Simulation summary

r2SCAN meta-GGA run on W3PN2 in P-62c, no. 190 (remark: doubtful: the cell and its end members may not have kept one structure) finished: ΔE_mix vs. P-6m2 WN and P-6m2 WP = 259.4 meV per atom
vdW-DF2 run on W6P5N in P-62m, no. 189 (remark: doubtful: it includes the strain energy of another functional's geometry) finished: ΔE_mix vs. P-6m2 WN and P-6m2 WP = 93.72 meV per atom
RPA@r²SCAN run on W3P2N in R32 (remark: doubtful: it includes the strain energy of another functional's geometry) finished: ΔE_mix vs. P-6m2 WN and P-6m2 WP = 239.6 meV per atom